PBEsol+DMFT predicts that a neutral Ta-on-Mo antisite (site 2 of 2) in VMo2TaS8 (P3m1) (36-atom cell) has a largest lasting moment of a d shell in the paramagnet of 0.510 μB and a largest instantaneous moment of a d shell of 1.818 μB.
PBEsol+DMFT predicts that tetragonal dichromium boride (Cr2B) (I4/mcm) has a largest lasting moment of a d shell in the paramagnet of 0.208 μB, a largest instantaneous moment of a d shell of 1.910 μB and a mass enhancement of the quasiparticles of 1.245.
PBEsol+DMFT predicts that the point defect Pd_Ge in L12 Fe3Ge (1 in every 8 substituted) has a largest lasting moment of a d shell in the paramagnet of 1.752 μB and a largest instantaneous moment of a d shell of 2.311 μB.
PBEsol+DMFT gives the (110) surface of Ta2Nb2CrN5 (I4mm) (4.3 Å film) (remark: not the ground state) a largest lasting moment of a d shell in the paramagnet of 3.353 μB and a largest instantaneous moment of a d shell of 3.604 μB.
PBEsol+DMFT gives tetragonal Rb2NaMnF6 (I4/mmm) a largest lasting moment of a d shell in the paramagnet of 3.914 μB and a largest instantaneous moment of a d shell of 3.962 μB.
PBEsol+DMFT predicts that the point defect Cu_Ni in L12 trinickel aluminide (1 in every 24 substituted) has a largest lasting moment of a d shell in the paramagnet of 0.166 μB and a largest instantaneous moment of a d shell of 1.003 μB.
PBEsol+DMFT predicts that orthorhombic YCuO3 (Pnma) has a largest lasting moment of a d shell in the paramagnet of 0.000 μB and a largest instantaneous moment of a d shell of 0.839 μB.
PBEsol+DMFT gives the point defect Ga_Sn in trigonal LaRhSn (P31m) (1 in every 9 substituted) a largest lasting moment of a d shell in the paramagnet of 0.052 μB and a largest instantaneous moment of a d shell of 1.178 μB.
PBEsol+DMFT predicts that the point defect Mn_Ge in β-molybdenum digermanide (I4/mmm) (1 in every 18 substituted) has a largest lasting moment of a d shell in the paramagnet of 3.687 μB and a largest instantaneous moment of a d shell of 3.825 μB.
PBEsol+DMFT predicts that tetragonal Nb4CrN5 (001) (I4/m) (slab thickness = 6.5 Å) has a largest lasting moment of a d shell in the paramagnet of 3.509 μB and a largest instantaneous moment of a d shell of 3.666 μB.
PBEsol+DMFT gives the point defect P_As in orthorhombic SrFe2NAs (Cmcm) (1 in every 6 substituted) a largest lasting moment of a d shell in the paramagnet of 1.853 μB and a largest instantaneous moment of a d shell of 2.438 μB.
PBEsol+DMFT predicts that the neutral point defect Zn_La in tetragonal La2MnZnN (P4/mmm) (30-atom host supercell) has a largest lasting moment of a d shell in the paramagnet of 3.481 μB and a largest instantaneous moment of a d shell of 3.664 μB.